{"formula": "Ag3SbTe3(2-1-13) surface", "sg": "No. 148", "xc": "r2SCAN+rVV10", "surface energy [J/m²]": 0.4}
{"formula": "Nb2SbO6F(112) surface", "sg": "No. 74", "xc": "r2SCAN", "remark": "perhaps lowered by a distortion", "surface energy [J/m²]": 0.2}